Simulation summary

WCr, (001) film, about 12 Å thick
functional: HSE06 hybrid DFT
work function: 4.33 eV

monoclinic La2Ni3Si2 (0 0 1) surface in C2/m, no. 12, 11.9 Å film
functional: DFT-LDA
work function: 3.87 eV

tetragonal ordered PdIn0.5Al0.5 (1 1 0) surface in P4/mmm, no. 123, 17.3 Å film
functional: DFT-LDA
remark: doubtful
work function: 4.85 eV

Eu5Pd2 in C2/c, (001) surface, 3.8 Å film
functional: GGA-PBEsol
work function: 2.64 eV

orthorhombic Mg5Sb (1 0 0) surface in Cmmm, no. 65, 6.6 Å film
functional: PBEsol+D3(BJ)
work function: 3.86 eV

Sc5In4Ga in P4/mmm, (101) surface, 9.4 Å film
functional: r2SCAN meta-GGA
work function: 3.57 eV

tetragonal Sc2HfCu (1 1 0) surface in P4/mmm, no. 123, 6.7 Å film
functional: HSEsol+SOC
work function: 3.23 eV

rhombohedral ScZrPSe (11-20) surface in R3m, no. 160, 9.2 Å film
functional: r2SCAN meta-GGA
work function: 3.44 eV

orthorhombic VMo2 (0 0 1) surface in Cmcm, no. 63, 13.0 Å film
functional: r2SCAN+SOC
work function: 4.56 eV

Y3Au2Ge4 in C2/m, (010) surface, 8.7 Å film
functional: DFT-LDA
work function: 3.75 eV

Pt3Te8 in R-3, (0001) surface, 10.8 Å film
functional: r2SCAN+SOC
work function: 4.75 eV

Ta3MnRu2, thin (110)-oriented layer, about 9 Å thick, with Ti for the outermost Mn
functional: r2SCAN meta-GGA
work function: 4.46 eV